Calculations on ZrGeSi2N4O2 in P1 with MACE-MPA-0 (machine-learned potential) yield a shear modulus (Hill average) of 46.78 GPa, a Young's modulus (Hill average) of 119.8 GPa, a highest zone-centre vibration of the computed cell of 886.9 cm⁻¹ and an energy of mixing from GeSiN2O and ZrSiN2O in the Cc structure of 58.55 meV/atom.